First-principles data

formula, case, theory, remark, Bader charge of Ta (ground state) [e], "Bader charge of Ta (with the core hole, counting its charge) [e]"
clean Ta(110) surface, "surface Ta atom (bonded to 10 Ta, and to 2 C and O of the adsorbate; level with the adsorbate-free surface's top heavy atom) beside reacted W(CO)6 (split into C5O5W (on Ta) and CO (on Ta)), adsorbed at a surface density of 0.81 × 10¹⁴ per cm²", r2SCAN on r2SCAN+rVV10 geometries, other products may be lower, 0.77, 0.07
amorphous Ta2O5 with 4.7 OH per nm², "surface Ta atom (bonded to 5 O, and to Br of the adsorbate; 1.9 Å below the adsorbate-free surface's top heavy atom) beside reacted HBr (split into Br (on Ta) and H (on O)), coverage 0.79 per nm²", r2SCAN on r2SCAN+rVV10 geometries, "one small patch, and a learned potential made the glass; the surface is metastable, as it has a lower form; other products may be lower", 2.88, 2.73